Computed values

According to harmonic transition-state theory on r2SCAN+rVV10//rev-vdW-DF2, the reaction AlI3* → AlI2* + I* on Al-terminated θ-CuAl2(001) precovered with 2.2 Me-amd per nm² (1.83 nm² cell, Me-amd: N,N'-dimethylacetamidinate) (remark: the same calculation in rev-vdW-DF2 missed its lab check on clean surfaces' barriers; the layer has a lower arrangement that the search missed; the layer rearranges into a higher form than its reference, and a lower one may exist; may be too fast, as any rise to the separated fragments isn't counted) has a decadic logarithm of the reactive sticking coefficient at 300 °C in the absence of blocking by the layer of 0.0. According to r2SCAN+rVV10, the etch step (*N)2SiCl2 + HCl(g) → (*N)SiCl3 + *NH (HCl breaking the Si-N back bond; once the site has reacted with 1 HCl; the site also has a dative bond to *NH2) on (0001)-oriented β-Si₃N₄ capped with Cl and NH at respective areal densities of 6.0 and 6.0 per nm² (1.50 nm² slab model) (remark: other bonds change too; the saddle covers only a later part of the step) has a zero-point correction to the activation barrier (from the start of the path) of 0.15 eV and a ZPE correction to E_TS (referenced to the separated reactants) of 0.04 eV. According to r2SCAN on r2SCAN+rVV10 geometries, an N atom (bonded to 3 Si, and to Hf of the surface) of intact adsorbed trisilylamine on amorphous HfO2 with 6.7 F per nm² (coverage 0.84 per nm²) (remark: one small patch, and a learned potential made the glass; the surface is metastable, as it has a lower form) has an initial-state Bader charge of N (no core hole) of -2.29 e, a Bader charge on core-ionised N, counting the hole's positive charge of -1.74 e and a Bader electron gain ΔN of the adsorbate in response to core ionization (overestimates the transferred charge) of 0.15. At the r2SCAN level, an O atom (bonded to 1 In and 2 Ga at 1.91 to 2.10 Å) in amorphous ternary oxide containing indium and gallium in a mole ratio of 2 to 1 (defect-free quenched configuration #4) (remark: such values missed their lab check; a learned potential made the glass) shows a nuclear quadrupole coupling constant C_Q of ¹⁷O of 4.38 MHz and an EFG asymmetry parameter η of 0.50. At the rev-vdW-DF2 level, NiCl₂(ads) → NiCl(ads) + Cl(ads) on the Ni(111) surface (remark: this method puts whole depositions too far uphill) shows a ΔE_rxn (species adsorbed separately) of 0.14 eV. According to HSE06 ΔSCF on r2SCAN+rVV10 geometries, an In atom (bonded to 3 I, and to O of the surface) of intact adsorbed InI3 on (101) surface of α-cristobalite SiO₂ with a single-silanol density of 4.9 nm⁻² (coverage = 0.61/nm2) (remark: its lab check passed, but had no case like this; its calibration, in a metal, may not carry over) has an In 3d5/2 binding energy (referenced to the vacuum level of the adsorbate-free surface, calibrated to one measured line) of 451.39 eV. According to r2SCAN, a nitrogen-for-oxygen substitution (NO) in cubic yttrium oxide (charge +4, C1 symmetry, atom: the defect's N, with 2 O and 4 Y as neighbours) has an on-site force constant along the stiffest axis (all other atoms fixed) of 38.8 eV/Å², a middle eigenvalue of the on-site force-constant matrix with all other atoms held fixed of 27.1 eV/Å² and an on-site force constant along the softest direction (all other atoms fixed) of 2.17 eV/Å². At the harmonic transition-state theory on RPBE//rev-vdW-DF2 level, the reaction CH3I* → CH3* + I* on Co/Si-terminated CoSi2(110) shows a log10 of the forward rate constant in s⁻¹ at 200 °C of 1.0, a log10 of the forward rate constant in s⁻¹ at 300 °C of 3.0, a log10 of the forward rate constant in s⁻¹ at 400 °C of 4.4, a log10 of the reverse rate coefficient in s⁻¹ per surface site at 300 °C, for unit coverages of the reacting species of -4.8 and a log₁₀ of the surface reaction probability per collision from the gas phase at 300 °C of -10.6. At the DD-r2SCAN + one-dimensional multiphonon theory with HSE06 coupling level, the boron–vacancy complex (BC–VSi) in 4H-silicon carbide (hk configuration, Si(h) and C(k) sites, total magnetic moment 0 μ_B for q = +3 and 1 μ_B for q = +2) (remark: it has rearranged away from the named sites; the spin is unsure; may be a broken-symmetry spin state; one charge is never the lowest (negative U); the repulsion is overstated; such values missed their lab check badly, and real capture can be far faster) shows a direct multiphonon hole capture cross-section at 300 K, charge state +2 of 7.6e-21 cm². According to HSE06 on r2SCAN geometries, an O atom (bonded to 1 Ga and 2 Zn at 1.80 to 1.93 Å) in amorphous ternary oxide containing gallium and zinc in a mole ratio of 1 to 1 (defect-free quenched configuration #5) (remark: such values missed their lab check; a learned potential made the glass) has a nuclear quadrupole coupling constant C_Q of ¹⁷O of 5.69 MHz. According to r2SCAN on r2SCAN+rVV10 geometries, a C atom (in C9H17N2Zr; bonded to H, 2 C and Zr; one of 5 alike) of the adsorbed product of the step N-H* + ZrCp(NMe2)3 → N-Zr(C5H5)(NMe2)2* + HNMe2 on AlN(101̄0) with one NH₂ on each surface Al atom and one H on each surface N atom (coverage = 1.08/nm2) (remark: the product may have lower forms) has an initial-state Bader charge of C (no core hole) of -0.25 e, a Bader charge on core-ionised C, counting the hole's positive charge of -1.28 e, a Bader electron gain ΔN of the adsorbate in response to core ionization (overestimates the transferred charge) of 0.17 and a range of initial-state C 1s core-level shifts among like atoms (max − min) of 0.21 eV. At the RPBE//rev-vdW-DF2 level, the dissociation of adsorbed CH₃CH₂I into adsorbed CH₂CH₂I and H on CH₂CHCHCH₂-precovered Ru(0001) (2.0 CH₂CHCHCH₂ per nm²) (lateral cell area: 1.02 nm²) (remark: the saddle is mainly another motion than the bond's breaking; further bonds break past the saddle; the top lies below the separated reactants or products) shows an energy barrier for the surface reaction from the adsorbed initial state of 0.16 eV. According to r2SCAN + T-matrix, a lanthanum-for-aluminum substitution (LaAl) in alpha-alumina (charge state 0, optimized geometry with off-center La) (remark: not checked against measurements) has a ν_res, lowest resonant scattering frequency of phonons, sharp or broad, from phase shifts of 3.6 THz. According to ωB97M-V/SMD//B3LYP-D4, acid hydrolysis of the Si–O bond in SiF₃-OZr(OH)₃ (zirconium silicate cluster model) with H₃O⁺ in aqueous solution (3 additional explicit water molecules, 1 M etchant, associative mechanism) (remark: this method missed its lab check; includes the metal's uptake of water; the metal may hold too few waters; forms with a further bridge, which can be much lower, were left out) has an E_el(product complex) − E_el(separated reactants) of -123.7 kJ mol⁻¹. According to r2SCAN, AlTi₂N in P6₃/mmc (MAX-phase structure under uniaxial tensile stress along [21̄1̄0], lateral and shear stresses relaxed to zero) (remark: not checked against measurements; in r2SCAN an instability sets in before the peak) has a nominal tensile strain at the stress maximum of 25 %. According to PBE0-D3(BJ) on r2SCAN+rVV10 geometries, the reaction Nb-O + CH3OH → Nb-OCH3 + H-O of one molecule with one Nb-O bond in non-crystalline Nb₂O₅ (for one 3.39 Å Nb–O bond chosen for its low-energy transition state, attacked Nb coordinated by 5 O, leaving O by 2 Nb, Nb–O–Nb angles 113° and 134° to that bond) (remark: not checked against measurements; a learned potential made the glass; other bonds change too; the search is unsure in glasses with a metal; counted from a lower form of the glass) has a reactant complex energy with respect to the isolated molecule and the empty glass of -0.61 eV. According to r2SCAN on HSE06 geometries, the lithium–fluorine complex (Li_Zn–Fᵢ) in IGZO in P2/m (Ga and Zn ordered in rows, charge -1, spin 1/2, about C1 symmetry, nucleus: O with 2 Ga at 1.82 to 2.14 Å and 1 Zn at 2.12 Å, with the most spin) (remark: in a test radical the isotropic part was over 25% off the all-electron value) has an isotropic ¹⁷O hyperfine constant A_iso of -81.0 MHz and an anisotropic part b of the ¹⁷O hyperfine interaction (A∥ = a_iso + 2b) of -102 MHz. According to r2SCAN, an O atom (bonded to 3 In at 2.03 to 2.09 Å) in amorphous In₂O₃ (a-In₂O₃) (defect-free quenched configuration #5) (remark: such values missed their lab check; a learned potential made the glass) has a nuclear quadrupole coupling constant C_Q of ¹⁷O of 4.57 MHz and an EFG asymmetry parameter η of 0.33. At the HSE06 on r2SCAN geometries level, helium interstitial at the 90° Shockley partial in germanium in Fd3̄m (Burgers vector 1/6⟨112⟩, line along ⟨110⟩, glide plane (111), core structure: glide set, with the single-period reconstruction, one defect per 16.1 Å of line) (remark: the same calculation in r2SCAN missed its lab check in Si; the clean core has a lower form, which was corrected for; an electronic state is unsure) shows a binding energy to the dislocation in charge state 0 (positive = attractive) of 0.32 eV. At the r2SCAN level, the gold–chromium complex (Au_Si–Crᵢ) in silicon-I (total magnetization (μB): 2 for q = +1, 3 for q = 0) (remark: may be a broken-symmetry spin state; this method missed its lab check) shows a transition level ε(1+/0) measured from the VBM of 0.12 eV and a donor ionization energy (1+/0) of 0.65 eV. According to rev-vdW-DF2, the reaction Ir(MeCp)(chd)* + O* → Ir(chd)* + cyclo[C(CH3)(O)CHCHCHCH]* on Ir(111) precovered with 5.0 O per nm² (1.61 nm² cell, chd: 1,3-cyclohexadiene) (remark: this method missed its lab check on clean surfaces' barriers; the path may rise further; only an estimate, as no saddle converged) has a barrier height from the separately adsorbed reactants of 2.00 eV. At the r2SCAN+rVV10 with PBEsol's Born charges and ε∞ level, rock-salt-structured MgO with 4 Ga-for-Mg substitutions and 2 Mg vacancies among 16 formula units (most stable ordering found, relaxed to zero stress, space group C2/m, pc axes ordered a ≤ b ≤ c, single domain at 0 K, clamped lattice) (remark: this method missed its lab check; r2SCAN+rVV10 misses the rise in permittivity seen in real (Be,Mg)O films) shows an orientationally averaged static dielectric constant of 14.0, a static dielectric constant along a of 10.3, a static dielectric tensor component ε_bb of 10.8 and a static dielectric tensor component ε_cc of 20.9. At the PBEsol on HSE06 geometries level, a rhodium-for-titanium substitution (RhTi) in rutile titanium dioxide (charge 0, spin 1/2, about C2h symmetry, nucleus: O with 1 Rh at 1.95 Å and 2 Ti at 1.98 to 1.99 Å, 1.95 Å from the atom with the most spin, mean of 2 alike) shows an isotropic ¹⁷O hyperfine constant A_iso of -2.14 MHz, an anisotropic part b of the ¹⁷O hyperfine interaction (A∥ = a_iso + 2b) of -15.0 MHz, a ¹⁷O quadrupole coupling constant of -4.01 MHz and a N↑ − N↓ in the atom's Voronoi cell of 0.098 electrons. According to r2SCAN, an O atom (bonded to 4 Zn; 3.45 Å from the defect) at an O vacancy (charge +2; the missing O was bonded to 1 In and 3 Zn; nearest metals Zn at 2.0 Å, Zn at 2.2 Å, Zn at 2.5 Å, In at 2.6 Å and In at 3.3 Å) in amorphous In-Zn oxide (In:Zn = 1:5) (remark: not checked against measurements; a learned potential made the glass; without the cell's charged background, about 0.2 eV higher per unit of positive charge; with the core hole its sign may differ) has an O 1s binding energy shift in the initial-state approximation, relative to the O mean in the pristine film of 0.48 eV and an initial-state O 1s core-level shift (CLS) from the same atom's binding energy in the pristine structure of 0.06 eV.